Calculated properties

Within binary-encounter-Bethe (BEB) theory on Hartree-Fock orbitals with an ωB97M-V threshold, gaseous CoI(CO) (name: carbonyliodocobalt) (remark: not checked against measurements; its ionization threshold is unsure) is found to have a total cross section for ionization by electron impact at 10 eV of 0.531 Å², a total cross section for ionization by electron impact at 12 eV of 1.73 Å², a total cross section for ionization by electron impact at 15 eV of 3.43 Å², a total cross section for ionization by electron impact at 20 eV of 5.62 Å² and a total cross section for ionization by electron impact at 30 eV of 8.60 Å².
Within binary-encounter-Bethe (BEB) theory on G0W0 levels//ωB97X-D3(BJ), gaseous Si(CH2Ph)Cl3 (name: (benzyl)trichlorosilane) (remark: not checked against measurements) is found to have a total cross section for ionization by electron impact at 10 eV of 0.276 Å², a total cross section for ionization by electron impact at 12 eV of 1.02 Å², a total cross section for ionization by electron impact at 15 eV of 4.24 Å², a total cross section for ionization by electron impact at 20 eV of 11.0 Å², a total cross section for ionization by electron impact at 30 eV of 20.5 Å² and a total cross section for ionization by electron impact at 50 eV of 28.1 Å².
gaseous RuO(OH)2 (name: dihydroxooxoruthenium) was studied in binary-encounter-Bethe (BEB) theory on Hartree-Fock orbitals with an ωB97M-V threshold (remark: not checked against measurements; a ground state's spin is unsure), where its total cross section for ionization by electron impact at 10 eV equals 0.0114 Å² and its total cross section for ionization by electron impact at 12 eV equals 0.0940 Å².